Calculated properties

When Hf4S5Se2Te [Cm] is calculated with rSCAN (remark: doubtful: the gap is so narrow that the bands may be crossed or inverted), the theoretical band gap is 0.12 eV.
When HfFePd [P-62c] is calculated with DFT-PBE, the magnetic moment is 0.72 μ_B/atom.
When hexagonal yttrium sesquioxide [P-3m1] (+1.5% [11-20]/[0001] shear strain) is calculated with DFT (LDA), the strain energy per atom is 0.881 meV per atom and the τ is 1.465 GPa.
We ran DFT-PBEsol on Al2NP [P3m1] (-1.2% biaxial strain in the (10-10) plane) and found that its volume is 14.7 A^3/atom.
When ZnCd3S2Se2 [Cmm2] is calculated with DFT-PBE, the directional harmonic mean hole mass ⟨1/mh*⟩⁻¹ is 0.253 mₑ.
We ran Stillinger-Weber (force field) on CdZnSSe [P3m1] and found that its bulk modulus B is 68 GPa.
We ran SevenNet-l3i5 (machine-learned potential) on Al5CoWTi [P4/mmm] (remark: without LO-TO splitting) and found that its maximum zone-center phonon frequency (no LO-TO splitting) is 383 1/cm.
When AuLiI4 [P2_1/c] (biaxially strained by +1% in the (001) plane) is calculated with LAK, the directional harmonic mean hole mass ⟨1/mh*⟩⁻¹ is 0.989 mₑ.
When Ti2TaVC4 [C2/m] (-4.5% biaxial strain in the (001) plane) is calculated with DFT-PBEsol, the theoretical band gap is 0.00 eV.
We ran r²SCAN+rVV10 on RuMo3CN3 [P3m1] and found that its DOS within ~0.2 eV of EF is 0.617 states/eV per atom.
We ran PBE+D3(BJ) on AsSb3Se3Te3 [Cm] and found that its mass per unit volume is 6.197 g/cc, its average nearest-neighbor distance is 2.707 Å, its length of lattice vector a is 14.36 Å, its cell length b is 4.033 Å, its c lattice constant is 9.827 Å and its lattice angle β of the conventional cell is 93.39 deg.
We ran DFT-PBEsol on SnSiO4 [P21] and found that its theoretical minimum direct band gap is 2.967 eV.